First-principles data

optB88-vdW predicts that TaTiCN in Pmn21 has a DOS near EF (about ±0.2 eV) of 0.294 states/eV per atom.
DFT-PBEsol gives MgPtRhSc in No. 216 (remark: doubtful: the average over energy may be far from the value at the Fermi level itself, and can even change the other way) a DOS near EF (about ±0.2 eV) of 0.470 states/eV per atom.
hybrid DFT (HSE06) gives InMgPt₂ in No. 25 a DOS near EF (about ±0.2 eV) of 0.227 states/eV per atom and a mean carrier speed at the Fermi energy of 12.36 10⁵ m/s.
LAK gives Al₂BPt₆ in No. 225 a DOS near EF (about ±0.2 eV) of 0.439 states/eV per atom.